First-principles data

Formula; Symmetry; System; Method; Remark; Result
one Hf atom on a perfect, vacancy-free 1T-HfS2 ML sheet (freestanding); -; -; r2SCAN+rVV10; "this method missed its lab check; may not be converged"; "E_sheet + E_free atom − E_sheet+atom at the most stable site 4.78 eV; saddle-point energy for permeation relative to the free atom -2.06 eV; formation energy at the most stable site, referenced to bulk Hf 1.91 eV; energy relative to bulk Hf at the transition state for passing through 4.62 eV"
amorphous multicomponent oxide with In, Ga and Zn cations in a mole ratio of 2:1:2; -; "Zn atom (bonded to 5 O; 2.44 Å from the defect) at an O vacancy holding two H (charge +2; as one H on metal and a hydroxyl; the missing O was bonded to 2 In, 1 Ga and 1 Zn; nearest metals Zn at 1.9 Å, In at 2.2 Å, Ga at 2.4 Å, In at 2.6 Å and Zn at 3.2 Å)"; r²SCAN; "such values missed their lab check; a learned potential made the glass; the sign means little, as η is near 1"; "C_Q(⁶⁷Zn) 5.0 MHz; quadrupole asymmetry parameter η 0.92"
silicon nitride wet-etch step in which aqueous H3O⁺ breaks the Si-N bond of the model cluster Si(NHSiH3)2(OH)-NHSiH3 by acid hydrolysis; -; associative pathway, 3 additional explicit waters, etchant concentration 1 mol/L; r2SCAN-D4/SMD//B3LYP-D4; "this method missed its lab check; the change with temperature is unreliable; ωB97M-V's Si-N barriers are far below those from measured etch rates"; "log10 of the per-bond transition state theory rate in s⁻¹ at 80 °C in 1 M etchant 3.5; log10 of the per-bond transition state theory rate in s⁻¹ at 160 °C in 1 M etchant 3.4"
rhombohedral Bi2Te3; R-3m; interstitial B; r2SCAN+rVV10 with HSE06 band edges; "a lower state may be missing; spin-orbit coupling matters here, and is left out; this method missed its lab check"; "ε(3+/+) − E_v 0.47 eV; E_c − ε(3+/+) 0.38 eV"
c-Si; -; substitutional Ir (Ir_Si), charge state q = 0, spin S = 1/2; PBEsol (partly with r2SCAN force constants) + T-matrix and Boltzmann transport; "the same calculation in r2SCAN missed its lab check; leaves out scattering by the defect's spin or reorientation; rough, as its electronic state depends on the k-points"; "k_L (300 K, defect conc. 1e17 cm⁻³) 129 W m⁻¹ K⁻¹; phononic thermal conductivity at room temperature with 1 × 10¹⁸ defects per cubic centimeter 117 W m⁻¹ K⁻¹; lattice thermal conductivity κ_l (300 K, 1e19 defects/cm³) 85.9 W m⁻¹ K⁻¹; lattice thermal conductivity at room temperature for a defect concentration of 1 × 10²⁰ cm⁻³ 40.9 W m⁻¹ K⁻¹"
reaction Rh(MeCp)(chd)(g) + 1/4 CH3CH2OH(g) → Rh(s) + C6H6(g) + 1/4 CH2CO(g) + 3 C2H2(g) + 2 H2(g); -; chd: 1,3-cyclohexadiene; rev-vdW-DF2; this method missed its lab check, putting depositions too far uphill; "ΔE_el for the reaction 7.34 eV; free energy of reaction, ΔG_r, at 200 °C and a partial pressure of 1 bar for each gas 3.02 eV; free energy of reaction, ΔG_r, at 300 °C and a partial pressure of 1 bar for each gas 2.27 eV; free energy of reaction, ΔG_r, at 400 °C and a partial pressure of 1 bar for each gas 1.51 eV"
the aqueous half-reaction [MoO3Cl2(H2O)]²⁻ + H⁺ + e⁻ ⇌ [MoO2Cl2(OH)]²⁻ + H2O; -; -; ωB97M-V/C-PCM//B3LYP-D4 with no outer waters; the same calculation in ωB97M-V/SMD missed its lab check; standard potential E° vs. SHE 0.18 V
hafnon (HfSiO4); -; substitutional Cl impurity at the O site (Cl_O); HSE; this method missed its lab check; "maximum stable charge state 1 e; lowest stable net charge -1 e"
methylated amorphous SiO2 (a model of SiOCH), with 2.8 Si-CH3 and 1.4 OH per nm²; -; "reaction Ru(tmm)(CO)3 → Ru(tmm)(CO)2* + CO (Ru(tmm)(CO)3 = tricarbonyl(trimethylenemethane)ruthenium) at a full inhibitor layer of HCOOH (bound by HCOOH + OH* → CHO2* + H2O; 1.4 per nm²), 1.45 nm² cell, gas at 10 Pa"; transition-state theory on optB88-vdW//r2SCAN+rVV10; "not checked against measurements; an unconfirmed saddle; one patch of a glass that a learned potential made; the slab may have a lower form; with estimated vibrations"; "Arrhenius activation energy of the reaction from the adsorbed state at 250 °C 1.65 eV; lg(k/s⁻¹) for the reaction starting from the adsorbed state, 250 °C -2.8; log10 of the backward rate constant (s⁻¹) at 250 °C 9.4; log10 γ (γ = reaction probability per collision) at 250 °C -15.2"
P_W in WSi2(112) (tetragonal, Si-terminated, site depth 3.1 Å); -; -; r2SCAN+rVV10 on rescaled rev-vdW-DF2 geometries; "the same calculation in rev-vdW-DF2 missed its lab check on pure metals; metastable, as a structure with a displaced host atom lies lower"; "substitution energy of P for W (P referenced to gas-phase PH3 minus 3/2 H2, W to solid W) 3.60 eV; segregation energy relative to the equivalent site 5.1 Å below the surface (negative if this site is favored) -0.81 eV"
the reaction SiH2CH3* → CH3* + SiH2* on Co/Si-terminated CoSi(100); -; -; harmonic transition-state theory on optB88-vdW//rev-vdW-DF2; the same calculation in rev-vdW-DF2 missed its lab check on barriers; "decadic logarithm of the forward rate coefficient in s⁻¹ at 200 °C 2.7; decadic logarithm of the forward rate coefficient in s⁻¹ at 300 °C 4.3; decadic logarithm of the forward rate coefficient in s⁻¹ at 400 °C 5.4; log10 k_b (s⁻¹ per site, unit coverages) at 300 °C 7.2"
reaction SiN(CH3)2* → N(CH3)2* + Si* on Si-terminated HfSi(210) (axes b < c < a); -; -; rev-vdW-DF2; not checked against measurements; reaction energy at infinite separation of the adsorbed species 0.33 eV
calcium- and tin-codoped wurtzite GaN, with 12.5% and 12.5% of cation sites occupied, respectively; -; relaxed lattice parameters and positions (zero stress), one Ga36Ca6Sn6N48 SQS, no configurational averaging; r²SCAN; not checked against measurements; "static dielectric constant perpendicular to c at fixed strain 10.84; static k value along c at fixed strain 12.04"
Hf5ZnSb3; P63/mcm; r2SCAN-relaxed structure; GGA-PBEsol; -; "ballistic conductance per unit area across the (0001) plane 0.318 ×10¹⁵ S/m²; ballistic conductance per unit area across the (10-10) plane 0.283 ×10¹⁵ S/m²; ballistic conductance per unit area across the (11-20) plane 0.283 ×10¹⁵ S/m²; ballistic conductance per unit area across the (10-11) plane 0.322 ×10¹⁵ S/m²"
amorphous HfO2 with 6.7 OH per nm²; -; "reaction [C4H9S]* + HfCp2Me2 → Me* + [C4H9S]Hf(C5H5)2Me (HfCp2Me2 = bis(cyclopentadienyl)dimethylhafnium) at a full inhibitor layer of butanethiol (bound by BuSH + OH* → C4H9S* + H2O; 3.3 per nm²), 1.19 nm² cell, gas at 10 Pa"; transition-state theory on r2SCAN+rVV10; "not checked against measurements; an unconfirmed saddle; one patch of a glass that a learned potential made; with estimated vibrations"; "Arrhenius activation energy of the reaction from the adsorbed state at 250 °C 1.26 eV; log10 of the first-order pre-exponential factor for reaction of the adsorbed species in s⁻¹ at 250 °C 11.2; lg(k/s⁻¹) for the reaction starting from the adsorbed state, 250 °C -1.0; log10 of the backward rate constant (s⁻¹) at 250 °C 10.5; log10 γ (γ = reaction probability per collision) at 250 °C -13.0"
amorphous In-Ga-Zn oxide (In:Ga:Zn = 2:1:1); -; "O atom (neighbours Zn at 1.95 Å (which has 4 O), Zn at 2.01 Å (4 O), In at 2.04 Å (4 O), Zn at 2.34 Å (5 O); 3.06 Å from the defect) at an O vacancy (charge 0; the missing O was bonded to 3 In and 1 Zn; nearest metals Zn at 1.7 Å, In at 2.1 Å, In at 2.1 Å, In at 2.6 Å and In at 3.5 Å), 1 eV broadening, energy scale calibrated to ZnO's measured peak"; r2SCAN with a full core hole; "not checked against measurements; a learned potential made the glass"; "peak absorption cross section at the oxygen K edge (1st peak out of 3) 1.12 Mb; O K-edge XAS peak cross-section (peak 2 of 3) 0.69 Mb; maximum cross-section of the 3rd of 3 peaks in the O K-edge absorption spectrum 0.59 Mb"
substitutional Al atom in the top layer of Ru(10-11); -; -; BEEF-vdW on rescaled rev-vdW-DF2 geometries; the same calculation in rev-vdW-DF2 missed its lab check on pure metals; "formation energy of substitutional Al on the Ru site (referenced to the elemental solids) -1.63 eV; segregation energy relative to the equivalent site 4.4 Å below the surface (negative if this site is favored) -0.91 eV"
F_O defect in a-In-Zn-O (In/Zn = 1/1); -; O site originally coordinated by three Zn at 1.92, 1.96 and 2.04 Å and one In at 2.21 Å; HSE; "a learned potential made the glass; not checked against measurements; one site in one model; includes a lasting rearrangement of the glass"; "ΔE_rxn of O vacancy filling (½F2 reference, charge 0 → +1, E_F = E_C, negative when favored) -4.89 eV; ΔE_rxn of O vacancy filling (½F2 reference, charge +2 → +1, E_F = E_C, negative when favored) -4.05 eV"
polar Pca2₁ phase of Hf0.5Zr0.5O2 with 3.12 cat.% Sr and compensating vacancies on 1.56% of O sites; -; film orientation (001), biaxial strain -2%, alloy model: one Zr16Hf15SrO63 SQS, domain state: single, tensor axes: 1 = long axis, 3 = P direction from the fluorite reference; r²SCAN; not checked against measurements; "piezoelectric tensor component e33 -0.74 C/m2; piezoelectric tensor component e31 -0.85 C/m2; piezoelectric tensor component e32 -1.75 C/m2; piezoelectric tensor component e15 -0.07 C/m2; piezoelectric tensor component e24 0.73 C/m2"
a Si dangling bond (backed by one Ge, one O and one Si) near the interface of HfO2/SiO2 on Si0.5Ge0.5(001) strained to Si; -; 0.7 Å into the Si0.5Ge0.5 from interface 1, the upper (001) face of Si0.5Ge0.5 against SiO2, total charge 0, reaction: Si• + H2O → Si-OH + H; HISS; "one path at one site in one model; the released atom ends up bonded, not free; the products have a lower arrangement; not checked against measurements"; E_FS relative to neutral DB + H2O(g) -0.17 eV
rutile TiO2 with 2 Al for Ti and 1 O vacancy in 16 formula units; -; lowest arrangement found, (101) film strained 50% of the way to the lattice of RuO2, space group P1; GGA-PBEsol; "not checked against measurements; the rutile cell can't hold a distortion that may lower it; for one orientation of the dopants"; "energy cost of straining the stress-free cell 2.9 meV per formula unit; average in-plane normal stress (positive in tension) -1.9 GPa; in-plane lattice-mismatch strain via basal parameter a (negative if compressive) -1.24 %; in-plane misfit strain from the c lattice constant (tensile positive) 2.74 %"
amorphous multicomponent oxide with In, Ga and Zn cations in a mole ratio of 1:3:2; -; "Zn atom (bonded to 4 O; 3.35 Å from the defect) at interstitial H (charge -1; as a hydroxyl; nearest metals Ga at 2.5 Å, Zn at 2.5 Å, Ga at 2.6 Å, In at 3.0 Å and Zn at 3.4 Å)"; LAK on r2SCAN geometries; "such values missed their lab check; a learned potential made the glass; metals trap two of the electrons, and in HSE06 such forms are almost never as stable as charge +1"; C_Q(⁶⁷Zn) -9.1 MHz
Si2N2O; Cmc21; Zn on Si's site, net spin 3 μB at charge +1 and 2 μB at charge 0, in a metastable form at charge 0; DD-r2SCAN; the spin is unsure; "ε(+/0) − E_v 1.44 eV; E_c − ε(+/0) 6.61 eV"
zinc-blende InP; F-43m; substitutional Hf impurity at the In site (Hf_In), 1×10²⁰ cm⁻³ of defects in the +1 charge state, neglecting phonon-carrier scattering; r2SCAN + T-matrix and Boltzmann transport; "this method missed its lab check on dopants that give free carriers; the defect's scattering is probably a little low"; "average phonon-defect scattering rate at 0.5 THz 0.054 ns⁻¹; average phonon-defect scattering rate at 1 THz 1.4 ns⁻¹; average phonon-defect scattering rate at 1.5 THz 13 ns⁻¹; average phonon-defect scattering rate at 2 THz 24 ns⁻¹; average phonon-defect scattering rate at 3 THz 11 ns⁻¹"